Computed values

| Compound | System | Functional | Remark | Result |
|---|---|---|---|---|
| the reaction Ru(CH2CHCHCH2)(PhEt)* → Ru(PhEt)* + CH2CHCHCH2* on Ru(0001) | PhEt: ethylbenzene | harmonic transition-state theory on rev-vdW-DF2 | this method missed its lab check on barriers; a bond is so stretched that an adsorbate may be little more than its pieces; DFT didn't follow the whole path | log10 of the forward rate constant in s⁻¹ at 200 °C 5.8; log10 of the forward rate constant in s⁻¹ at 300 °C 6.8; log10 of the forward rate constant in s⁻¹ at 400 °C 7.5 |
| HF* → F* + H* on Ir(100) | - | harmonic transition-state theory on rev-vdW-DF2 | this method missed its lab check on barriers | log10 of the forward rate constant in s⁻¹ at 200 °C 7.2; log10 of the forward rate constant in s⁻¹ at 300 °C 7.7; log10 of the forward rate constant in s⁻¹ at 400 °C 8.1; log10 of the reverse rate constant in s⁻¹ at 300 °C, per site at unit coverages 5.9; log10 of the reactive sticking coefficient at 300 °C -3.5 |
| elementary step C2H5* + * → CH3* + CH2* on Rh(100) | - | harmonic transition-state theory on RPBE//rev-vdW-DF2 | - | log10 of the forward rate constant in s⁻¹ at 200 °C 2.1; log10 of the forward rate constant in s⁻¹ at 300 °C 4.0; log10 of the forward rate constant in s⁻¹ at 400 °C 5.4; log10 of the reverse rate constant in s⁻¹ at 300 °C, per site at unit coverages 4.6 |
| H2O(ads) → OH(ads) + H(ads) on Mo(110) at a (CH3)3CN precoverage of 2.9 nm⁻² | slab cell with a surface area of 1.75 nm² | harmonic transition-state theory on r²SCAN+rVV10//rev-vdW-DF2 | the same calculation in rev-vdW-DF2 missed its lab check on clean surfaces' barriers | log10 of the forward rate constant in s⁻¹ at 200 °C 10.7; log10 of the forward rate constant in s⁻¹ at 300 °C 11.0; log10 of the forward rate constant in s⁻¹ at 400 °C 11.2; log10 of the reverse rate constant in s⁻¹ at 300 °C, per site at unit coverages -4.4 |